Calculated properties

Formula  Symmetry  Method  Result
NaLiSc2F8  Cmmm  r²SCAN  E_above_hull 49 meV per atom; cohesive energy (E_coh) 5.31 eV/atom; density 2.98 g/cm3
AuInTe2  Pbcn  r2SCAN+rVV10  E_above_hull 9 meV per atom; cohesive energy (E_coh) 3.14 eV/atom; density 7.39 g/cm3; formation energy with SOC -0.254 eV/atom